Simulation summary

When a neutral P vacancy (next to 2 Ga and 2 In) in InGa3P2As2 (space group Pmm2) (under +1% of biaxial strain in the (001) plane ({001} on the underlying tetragonal axes), 32-atom cell, from the pure elements) is calculated with MACE-MPA-0 (machine-learned potential), the E_f is 2.07 eV.